DFT results

PBEsol predicts that a (001)-oriented surface of orthorhombic NbRuP (No. 62) (10.7 Å film) has a γ_surf of 2.94 J/m2.

SevenNet-0 (machine-learned potential) gives a (112̄0)-oriented surface of 2H-YCuO₂ (8.8 Å film) a γ_surf of 0.91 J/m2.

BEEF-vdW gives a (010)-oriented surface of orthorhombic V₅Mn₆Ge (No. 65) (6.0 Å film) (remark: doubtful: it includes the strain energy of another functional's geometry) a γ_surf of 2.57 J/m2.

HISS+SOC gives a (110)-oriented surface of tetragonal CaIr₂Sn₂ (No. 129) (4.4 Å film) (remark: doubtful: it includes the strain energy of another functional's geometry) a γ_surf of 0.97 J/m2.

PBEsol gives a (112̄0)-oriented surface of trigonal Y₃PS₂ (No. 164) (7.8 Å film) a γ_surf of 1.36 J/m2.

PBEsol gives a (110)-oriented surface of monoclinic Pd₈Zn₂Sb (No. 12) (3.9 Å film) a γ_surf of 1.76 J/m2.

SevenNet-l3i5 (machine-learned potential) predicts that the (001) surface of GdNbO4 (I41/a) (5.5 Å film) has a γ_surf of 0.70 J/m2.

HSE06 predicts that a (010)-oriented surface of monoclinic Ru₅Rh (No. 8) (8.1 Å film) (remark: doubtful: it includes the strain energy of another functional's geometry) has a γ_surf of 3.63 J/m2.

PBEsol predicts that a (112̄0)-oriented surface of rhombohedral NiAgF₂ (No. 166) (7.3 Å film) has a γ_surf of 0.64 J/m2.

PBEsol predicts that the (100) surface of Ti2NbAl5 (I4/mmm) (5.9 Å film) has a γ_surf of 1.89 J/m2.

MACE-MPA-0 (machine-learned potential) predicts that a (112̄0)-oriented surface of trigonal ordered In₀.₅Ga₀.₅As₀.₂₅Sb₀.₇₅ (No. 156) (8.8 Å film) has a γ_surf of 0.30 J/m2.

PBEsol gives a (100)-oriented surface of tetragonal Ni₃Fe (No. 129) (4.9 Å film) a γ_surf of 2.81 J/m2.